Simulation summary

r2SCAN+rVV10 with HSE06 band edges gives the ThNi2 (10-11) (P6/mmm)/MgS (100) (Fm-3m) interface (remark: this method failed a lab check: a barrier's change between two metals on one substrate) an n-type barrier height of 1.05 eV and a p-type barrier height of 2.78 eV.

r2SCAN+rVV10 with HSE06 band edges gives Ag(111) on Hf-ended SrHfO3(010) (orthorhombic perovskite structure) an n-type barrier height of 2.58 eV.

r2SCAN+rVV10 gives PtSn (10-11) (P6_3/mmc) deposited on V (100) (Im-3m) a work of separation (WoS) of 3.94 J m-2, a shortest film–substrate distance of 2.59 Å and a work function difference (PtSn minus V) of 0.724 eV.

r2SCAN+rVV10 predicts that Zr2InN (10-10) (P6_3/mmc) deposited on AlGaN2 (010) (Pmc2_1) [wurtzite (10-10)] has a shortest film–substrate distance of 2.09 Å and an interface dipole Δ of -0.481 eV.

r2SCAN+rVV10 with HSE06 band edges gives Fm-3m SnTe(100) on P212121 KAs(001) a barrier height for holes going from SnTe to KAs of 0.518 eV and a barrier height for electrons going from KAs to SnTe of -0.573 eV.

r2SCAN+rVV10 with HSE06 band edges gives the GaN (0001)A (P6_3mc)/WSe2 (0001) (P6_3/mmc) heterointerface a barrier height for holes going from GaN to WSe2 of -0.403 eV and a barrier height for electrons going from WSe2 to GaN of 1.38 eV.

r2SCAN+rVV10 gives Ta3S2 (010) (Aem2) deposited on ZrCoBi (110) (F-43m) a shortest film–substrate distance of 2.15 Å and an interface dipole Δ of 1.37 eV.

r2SCAN+rVV10 with HSE06 band edges gives the RbPrSe2 (0001) (R-3m)/Cu3VSe4 (110) (P-43m) heterointerface, fit 2 (remark: 4f levels left out) a barrier height for holes going from RbPrSe2 to Cu3VSe4 of 0.00999 eV and a barrier height for electrons going from Cu3VSe4 to RbPrSe2 of 0.828 eV.

r2SCAN+rVV10 with HSE06 band edges predicts that I4/mmm Ba2PbO4(112) on P42/nmc ZrO2(101) has a barrier height for holes going from Ba2PbO4 to ZrO2 of 0.301 eV and a barrier height for electrons going from ZrO2 to Ba2PbO4 of -2.98 eV.

r2SCAN+rVV10 gives Fm-3m Au(111) on R3c BiAlO3(11-20) a shortest film–substrate distance of 2.26 Å.

HSE06+SOC predicts that the InxGa1−xAs (x = 0.4375)/In0.6875Al0.125Ga0.1875As0.3125P0.6875 heterojunction on a (001) In0.75Al0.25As substrate has a barrier height for electrons going from In0.4375Ga0.5625As to In0.6875Al0.125Ga0.1875As0.3125P0.6875 of 0.370 eV, a barrier height for holes going from In0.4375Ga0.5625As to In0.6875Al0.125Ga0.1875As0.3125P0.6875 of 0.285 eV, a theoretical band gap of In0.4375Ga0.5625As of 0.424 eV and a theoretical band gap of In0.6875Al0.125Ga0.1875As0.3125P0.6875 of 1.08 eV.

r2SCAN+rVV10 gives ZrO2 (110) (Fm-3m) deposited on CuCl (100) (F-43m), fit 2 a work of separation (WoS) of 0.711 J m-2, a shortest film–substrate distance of 1.87 Å and an interface dipole Δ of -2.14 eV.

DFT-r2SCAN gives Ba6SbP3 in I-42d a formation enthalpy of -1.2 eV per atom.

r2SCAN+rVV10 gives La2O3 (0001) (P-3m1) deposited on AlP (110) (F-43m), fit 3 a work of separation (WoS) of 1.42 J m-2, a shortest film–substrate distance of 1.76 Å and an interface dipole Δ of -1.53 eV.

a dielectric-dependent hybrid+SOC gives the β-(AlxGa1−x)2O3 (x = 0.75)/β-Al1.25In0.25Ga0.5O3 heterojunction on a (001) β-Al1.5Ga0.5O3 substrate (remark: this method failed a lab check: barrier for holes) a barrier height for holes going from β-Al1.5Ga0.5O3 to β-Al1.25In0.25Ga0.5O3 of -0.195 eV.

HSE06 with r2SCAN's spin-orbit shift predicts that the SnO/MgAl2Se4 vdW heterojunction has a theoretical band gap of MgAl2Se4 of 2.10 eV and a theoretical band gap of SnO of 3.96 eV.

r2SCAN+rVV10 predicts that P4/mbm Hf3Si2(100) on Fm-3m Cu(110), fit 3 has a work of separation (WoS) of 3.80 J m-2, a shortest film–substrate distance of 2.35 Å and a work function difference (Hf3Si2 minus Cu) of -1.16 eV.

a dielectric-dependent hybrid+SOC predicts that the KTaxNb1−xO3 (x = 0.75)/PbHfO3 heterojunction on a (001) PbHfO3 substrate has a barrier height for holes going from KTa0.75Nb0.25O3 to PbHfO3 of -0.590 eV, a theoretical band gap of KTa0.75Nb0.25O3 of 3.20 eV and a theoretical band gap of PbHfO3 of 3.48 eV.

r2SCAN+rVV10 with HSE06 band edges predicts that the Ni3Se2 (10-11) (R32)/BaAgSb (10-10) (P6_3/mmc) interface (remark: this method failed a lab check: a barrier's change between two metals on one substrate) has an n-type barrier height of 0.675 eV and a p-type barrier height of -0.320 eV.

r2SCAN+rVV10 predicts that Pnma BaCl2(001) on P42/mnm SnO2(100), fit 2 has a work of separation (WoS) of 0.549 J m-2, a shortest film–substrate distance of 2.58 Å and an interface dipole Δ of -1.44 eV.

r2SCAN+rVV10 predicts that BiOI (001) (P4/nmm) deposited on Cu2ZnSnS4 (001) (I-4), fit 2 has a work of separation (WoS) of 0.376 J m-2, a shortest film–substrate distance of 3.07 Å and an interface dipole Δ of -0.835 eV.

r2SCAN+rVV10 gives HoAs (100) (Fm-3m) deposited on TaN (100) (Fm-3m), fit 2 a work of separation (WoS) of 1.36 J m-2, a shortest film–substrate distance of 2.42 Å and a work function difference (HoAs minus TaN) of 0.935 eV.

DFT-r2SCAN gives MnTbSi2 in Cmcm, #63 (remark: 4f moments left out; the magnetic order is undecided) a highest magnetic moment on any atom of 2.28 μB, a magnetization of 0.00 T, an absolute spin polarisation at the Fermi level of 0.00 % and an E(lowest non-FM order) − E(FM) of -1 meV per magnetic atom.

r2SCAN+rVV10 gives P-62m Pd2Si(11-21) on I-42d CuInTe2(110) a shortest film–substrate distance of 2.39 Å and an interface dipole Δ of 0.488 eV.

r2SCAN+rVV10 predicts that Sb (0001) on top of HfO2 (001) (tetragonal zirconia type) (remark: this method failed a lab check: a work of adhesion's change between two substrates) has an interfacial cleavage energy of 0.360 J m-2 and an adhesion energy Wad (capped at twice the metal's surface energy) of 0.361 J m-2.

r2SCAN+rVV10 with HSE06 band edges predicts that the Ca4Bi2O (001) (I4/mmm)/FeF2 (001) (P4_2/mnm) heterointerface has a barrier height for holes going from Ca4Bi2O to FeF2 of 2.30 eV and a barrier height for electrons going from FeF2 to Ca4Bi2O of -0.483 eV.

r2SCAN+rVV10 with HSE06 band edges predicts that the Nb (110) (Im-3m)/BeS (110) (F-43m) interface (remark: this method failed a lab check: a barrier's change between two metals on one substrate) has an n-type barrier height of 1.18 eV and a p-type barrier height of 2.90 eV.

DFT-r2SCAN gives NiOs on amorphous Al2O3 (remark: a learned potential made the glass) a metal work function after separation from the dielectric of 4.59 eV and a work of adhesion Wad for rigid separation of 1.63 J m-2.

r2SCAN+rVV10 predicts that the GeBi2Te4/HfS2 vdW heterojunction has an areal binding energy of 14.0 meV Å⁻², an interlayer separation of 3.48 Å and an interface dipole Δ of -0.147 eV.

r2SCAN+rVV10 gives F-43m LiZnN(110) on Pnma Ca3AsN(100) a work of separation (WoS) of 1.44 J m-2, a shortest film–substrate distance of 1.98 Å and an interface dipole Δ of 1.60 eV.

r2SCAN+rVV10 predicts that PbS (110) (Fm-3m) deposited on La2Zr2O7 (110) (Fd-3m) has a work of separation (WoS) of 0.572 J m-2, a shortest film–substrate distance of 2.22 Å and an interface dipole Δ of 0.208 eV.

r2SCAN+rVV10 gives Ag (100) (Fm-3m) deposited on Nb (100) (Im-3m), fit 3 a work of separation (WoS) of 2.66 J m-2, a shortest film–substrate distance of 2.76 Å and a work function difference (Ag minus Nb) of 0.652 eV.